Calculated properties

crystal, case, method, remark, result
gaseous In(SiMe3)Cl2, name: dichloro(trimethylsilyl)indium, G0W0@ωB97X-D3(BJ)//ωB97X-D3(BJ), -, "binding energy of occupied level 1 (counted from the highest, with levels of like energy grouped) 9.7 eV"
gaseous PCl3, name: phosphorus trichloride, G0W0@ωB97X-D3(BJ)//ωB97X-D3(BJ), -, "binding energy of occupied level 1 (counted from the highest, with levels of like energy grouped) 10.5 eV; binding energy of occupied level 2 (counted from the highest, with levels of like energy grouped) 11.9 eV; binding energy of occupied level 3 (counted from the highest, with levels of like energy grouped) 12.1 eV; binding energy of occupied level 4 (counted from the highest, with levels of like energy grouped) 13.1 eV; binding energy of occupied level 5 (counted from the highest, with levels of like energy grouped) 14.5 eV; binding energy of occupied level 6 (counted from the highest, with levels of like energy grouped) 15.5 eV"
gaseous n-C4H10, name: butane, G0W0@ωB97X-D3(BJ)//ωB97X-D3(BJ), -, "binding energy of occupied level 1 (counted from the highest, with levels of like energy grouped) 11.8 eV; binding energy of occupied level 2 (counted from the highest, with levels of like energy grouped) 12.0 eV; binding energy of occupied level 3 (counted from the highest, with levels of like energy grouped) 12.1 eV; binding energy of occupied level 4 (counted from the highest, with levels of like energy grouped) 12.8 eV; binding energy of occupied level 5 (counted from the highest, with levels of like energy grouped) 13.3 eV; binding energy of occupied level 6 (counted from the highest, with levels of like energy grouped) 14.6 eV"
gaseous Pt(CO)2(py), name: dicarbonyl(pyridine)platinum, G0W0@ωB97X-D3(BJ)//ωB97X-D3(BJ), not checked against measurements, "binding energy of occupied level 1 (counted from the highest, with levels of like energy grouped) 8.0 eV; binding energy of occupied level 2 (counted from the highest, with levels of like energy grouped) 8.5 eV; binding energy of occupied level 3 (counted from the highest, with levels of like energy grouped) 8.9 eV; binding energy of occupied level 4 (counted from the highest, with levels of like energy grouped) 9.5 eV; binding energy of occupied level 5 (counted from the highest, with levels of like energy grouped) 10.4 eV; binding energy of occupied level 6 (counted from the highest, with levels of like energy grouped) 11.4 eV"
gaseous NiH2, name: nickel dihydride, G0W0@ωB97X-D3(BJ)//ωB97X-D3(BJ), not checked against measurements; a ground state's spin is unsure, "binding energy of occupied level 1 (counted from the highest, with levels of like energy grouped) 9.8 eV; binding energy of occupied level 2 (counted from the highest, with levels of like energy grouped) 10.8 eV; binding energy of occupied level 3 (counted from the highest, with levels of like energy grouped) 10.8 eV; binding energy of occupied level 4 (counted from the highest, with levels of like energy grouped) 11.4 eV; binding energy of occupied level 5 (counted from the highest, with levels of like energy grouped) 11.8 eV; binding energy of occupied level 6 (counted from the highest, with levels of like energy grouped) 12.0 eV"
gaseous Rh(MeCp)(CO), name: carbonyl(methylcyclopentadienyl)rhodium, G0W0@ωB97X-D3(BJ)//ωB97X-D3(BJ), not checked against measurements; a ground state's spin is unsure, "binding energy of occupied level 1 (counted from the highest, with levels of like energy grouped) 6.7 eV; binding energy of occupied level 2 (counted from the highest, with levels of like energy grouped) 7.8 eV; binding energy of occupied level 3 (counted from the highest, with levels of like energy grouped) 8.5 eV; binding energy of occupied level 4 (counted from the highest, with levels of like energy grouped) 9.2 eV; binding energy of occupied level 5 (counted from the highest, with levels of like energy grouped) 9.7 eV; binding energy of occupied level 6 (counted from the highest, with levels of like energy grouped) 10.1 eV"
gaseous Co(allyl)(CO)3, name: (allyl)tricarbonylcobalt, G0W0@ωB97X-D3(BJ)//ωB97X-D3(BJ), not checked against measurements, "binding energy of occupied level 1 (counted from the highest, with levels of like energy grouped) 7.6 eV; binding energy of occupied level 2 (counted from the highest, with levels of like energy grouped) 8.5 eV; binding energy of occupied level 3 (counted from the highest, with levels of like energy grouped) 8.8 eV; binding energy of occupied level 4 (counted from the highest, with levels of like energy grouped) 9.3 eV; binding energy of occupied level 5 (counted from the highest, with levels of like energy grouped) 9.3 eV; binding energy of occupied level 6 (counted from the highest, with levels of like energy grouped) 11.3 eV"
gaseous Ir(MeCp)(cod), "name: (1,5-cyclooctadiene)(methylcyclopentadienyl)iridium", G0W0@ωB97X-D3(BJ)//ωB97X-D3(BJ), not checked against measurements, "binding energy of occupied level 1 (counted from the highest, with levels of like energy grouped) 7.1 eV; binding energy of occupied level 2 (counted from the highest, with levels of like energy grouped) 7.5 eV; binding energy of occupied level 3 (counted from the highest, with levels of like energy grouped) 7.9 eV; binding energy of occupied level 4 (counted from the highest, with levels of like energy grouped) 8.6 eV; binding energy of occupied level 5 (counted from the highest, with levels of like energy grouped) 8.6 eV; binding energy of occupied level 6 (counted from the highest, with levels of like energy grouped) 9.5 eV"
gaseous Sc(vinyl)Cl2, name: dichloro(vinyl)scandium, G0W0@ωB97X-D3(BJ)//ωB97X-D3(BJ), not checked against measurements, "binding energy of occupied level 1 (counted from the highest, with levels of like energy grouped) 10.5 eV; binding energy of occupied level 2 (counted from the highest, with levels of like energy grouped) 11.1 eV; binding energy of occupied level 3 (counted from the highest, with levels of like energy grouped) 11.7 eV; binding energy of occupied level 4 (counted from the highest, with levels of like energy grouped) 11.8 eV; binding energy of occupied level 5 (counted from the highest, with levels of like energy grouped) 12.2 eV; binding energy of occupied level 6 (counted from the highest, with levels of like energy grouped) 12.7 eV"
gaseous Rh(CO)2(NO), name: dicarbonyl(nitrosyl)rhodium, G0W0@ωB97X-D3(BJ)//ωB97X-D3(BJ), not checked against measurements, "binding energy of occupied level 1 (counted from the highest, with levels of like energy grouped) 8.6 eV; binding energy of occupied level 2 (counted from the highest, with levels of like energy grouped) 9.0 eV; binding energy of occupied level 3 (counted from the highest, with levels of like energy grouped) 9.3 eV; binding energy of occupied level 4 (counted from the highest, with levels of like energy grouped) 10.0 eV; binding energy of occupied level 5 (counted from the highest, with levels of like energy grouped) 15.7 eV; binding energy of occupied level 6 (counted from the highest, with levels of like energy grouped) 16.3 eV"
gaseous Ni(NMe2)2, name: bis(dimethylamido)nickel, G0W0@ωB97X-D3(BJ)//ωB97X-D3(BJ), not checked against measurements; a ground state's spin is unsure, "binding energy of occupied level 1 (counted from the highest, with levels of like energy grouped) 7.3 eV; binding energy of occupied level 2 (counted from the highest, with levels of like energy grouped) 7.4 eV; binding energy of occupied level 3 (counted from the highest, with levels of like energy grouped) 8.4 eV; binding energy of occupied level 4 (counted from the highest, with levels of like energy grouped) 8.6 eV; binding energy of occupied level 5 (counted from the highest, with levels of like energy grouped) 9.0 eV; binding energy of occupied level 6 (counted from the highest, with levels of like energy grouped) 9.7 eV"
gaseous TeH(vinyl), name: hydrido(vinyl)tellurium, G0W0@ωB97X-D3(BJ)//ωB97X-D3(BJ), -, "binding energy of occupied level 1 (counted from the highest, with levels of like energy grouped) 8.2 eV"